DFT results

r2SCAN meta-GGA predicts that TiSi2 [Fddd] (C54 structure, axes b < a < c, in shear on (011) along [0-11], other stresses relaxed) (remark: not checked against measurements) has a γ_eng at τ_peak of 24.5 %.